Computed values

1. MgRh4Ga3 (space group Pmmm): DFT-r2SCAN ⟨q_Bader⟩(Mg) 1.61 e, ⟨q_Bader⟩(Rh) -0.86 e, ⟨q_Bader⟩(Ga) 0.61 e
2. Pt5Sc (space group Cmmm, No. 65): DFT-r2SCAN ⟨q_Bader⟩(Sc) 1.72 e, ⟨q_Bader⟩(Pt) -0.34 e
3. AgFe2Br6Cl2 (space group P-1): r2SCAN+U+rVV10 ⟨q_Bader⟩(Ag) 0.69 e, ⟨q_Bader⟩(Fe) 1.46 e, ⟨q_Bader⟩(Br) -0.43 e, ⟨q_Bader⟩(Cl) -0.51 e
4. PdY2Si3 (space group Imm2, No. 44): DFT-r2SCAN ⟨q_Bader⟩(Y) 1.71 e, ⟨q_Bader⟩(Pd) -1.38 e, ⟨q_Bader⟩(Si) -0.68 e
5. Ag3Mg6Ba2 (space group P-62m, No. 189): DFT-r2SCAN ⟨q_Bader⟩(Ba) 1.19 e, ⟨q_Bader⟩(Mg) 0.73 e, ⟨q_Bader⟩(Ag) -2.25 e
6. CoCu2SiS4 (space group Pmn2_1, No. 31): DFT-r2SCAN ⟨q_Bader⟩(Cu) 0.55 e, ⟨q_Bader⟩(Co) 0.92 e, ⟨q_Bader⟩(Si) 2.61 e, ⟨q_Bader⟩(S) -1.16 e
7. Ni5Si3 (space group C2/c, No. 15): DFT-r2SCAN ⟨q_Bader⟩(Ni) -0.33 e, ⟨q_Bader⟩(Si) 0.55 e
8. FeWTa6 (space group I4/mmm, No. 139): DFT-r2SCAN ⟨q_Bader⟩(Ta) 0.25 e, ⟨q_Bader⟩(W) -0.94 e, ⟨q_Bader⟩(Fe) -0.58 e
9. AlLi2NaH6 (space group R3, No. 146): DFT-r2SCAN ⟨q_Bader⟩(Na) 0.84 e, ⟨q_Bader⟩(Li) 0.88 e, ⟨q_Bader⟩(Al) 2.37 e, ⟨q_Bader⟩(H) -0.83 e
10. AlZnMgY (space group F-43m, No. 216): DFT-r2SCAN ⟨q_Bader⟩(Y) 1.34 e, ⟨q_Bader⟩(Mg) 1.53 e, ⟨q_Bader⟩(Zn) -1.24 e, ⟨q_Bader⟩(Al) -1.64 e
11. PtIr2W2B5 (space group Imm2, No. 44): DFT-r2SCAN ⟨q_Bader⟩(W) 1.23 e, ⟨q_Bader⟩(Ir) -0.45 e, ⟨q_Bader⟩(Pt) -0.70 e, ⟨q_Bader⟩(B) -0.17 e
12. NpHS (space group P-6m2): DFT-r2SCAN ⟨q_Bader⟩(Np) 1.81 e, ⟨q_Bader⟩(H) -0.57 e, ⟨q_Bader⟩(S) -1.24 e
13. Ag4GaAl2 (space group P3m1): DFT-r2SCAN ⟨q_Bader⟩(Ag) -0.42 e, ⟨q_Bader⟩(Ga) 0.13 e, ⟨q_Bader⟩(Al) 0.77 e
14. AlGaAg2Ca (space group Imm2, No. 44): DFT-r2SCAN ⟨q_Bader⟩(Ca) 1.43 e, ⟨q_Bader⟩(Ag) -0.78 e, ⟨q_Bader⟩(Ga) -0.79 e, ⟨q_Bader⟩(Al) 0.92 e
15. Tl2FeC2O6 (space group C2/m, No. 12): r2SCAN+U+rVV10 ⟨q_Bader⟩(Tl) 0.80 e, ⟨q_Bader⟩(Fe) 1.59 e, ⟨q_Bader⟩(C) 2.34 e, ⟨q_Bader⟩(O) -1.31 e
16. Ag2NiCoLa6 (space group R-3, No. 148): DFT-r2SCAN ⟨q_Bader⟩(La) 1.04 e, ⟨q_Bader⟩(Co) -1.50 e, ⟨q_Bader⟩(Ni) -1.45 e, ⟨q_Bader⟩(Ag) -1.66 e
17. TaRu2Zn (space group P4/mmm): DFT-r2SCAN ⟨q_Bader⟩(Ta) 1.40 e, ⟨q_Bader⟩(Ru) -0.83 e, ⟨q_Bader⟩(Zn) 0.25 e
18. PdY2O4 (space group Pbca, No. 61): DFT-r2SCAN ⟨q_Bader⟩(Y) 2.22 e, ⟨q_Bader⟩(Pd) 0.78 e, ⟨q_Bader⟩(O) -1.30 e
19. Rb2C2O4 (space group P2_1/c, No. 14): DFT-r2SCAN ⟨q_Bader⟩(Rb) 0.89 e, ⟨q_Bader⟩(C) 1.71 e, ⟨q_Bader⟩(O) -1.30 e
20. Re6Rb4S13 (space group C2/c, No. 15): r2SCAN+rVV10 ⟨q_Bader⟩(Rb) 0.84 e, ⟨q_Bader⟩(Re) 0.99 e, ⟨q_Bader⟩(S) -0.71 e
21. calcite LuBO3 (space group R-3c, No. 167): DFT-r2SCAN ⟨q_Bader⟩(Lu) 2.30 e, ⟨q_Bader⟩(B) 2.42 e, ⟨q_Bader⟩(O) -1.57 e
22. Au2PbS4 (space group I4_1/a, No. 88): DFT-r2SCAN ⟨q_Bader⟩(Pb) 1.14 e, ⟨q_Bader⟩(Au) 0.43 e, ⟨q_Bader⟩(S) -0.50 e
23. C15H15NO3S (space group P-1, No. 2): r2SCAN+rVV10 ⟨q_Bader⟩(C) 0.07 e, ⟨q_Bader⟩(H) 0.09 e, ⟨q_Bader⟩(O) -1.33 e, ⟨q_Bader⟩(N) -1.45 e, ⟨q_Bader⟩(S) 3.14 e
24. AlIn5 (space group Cm, No. 8): DFT-r2SCAN ⟨q_Bader⟩(In) -0.05 e, ⟨q_Bader⟩(Al) 0.27 e